At the r2SCAN on r2SCAN+rVV10 geometries level, γ-InSe in space group R3m with P on 6.25% of its Se sites, N(P) = 1.1×10²¹ cm⁻³ (bulk van der Waals crystal, ordered neutral dopants on the site next to 3 In in the layer's lower half along z, lattice fixed at undoped-host r2SCAN+rVV10 values, 3m site, without spin-orbit coupling) (remark: not checked against measurements) shows a computed bandgap of the undoped material of 0.810 eV.

At the r2SCAN meta-GGA level, rhombohedral (R3m) InGaZnO4 in which 6.25% of the Ga is replaced by Tl ([Tl] = 7.7×10²⁰ cm⁻³) (crystal with separate Ga and Zn layers, neutral dopants in a periodic supercell, undoped r2SCAN lattice parameters, without SOC) (remark: not checked against measurements) shows a computed bandgap of the undoped material of 1.746 eV and a computed E_LUMO − E_HOMO of the doped cell over the sampled k-points of 1.629 eV.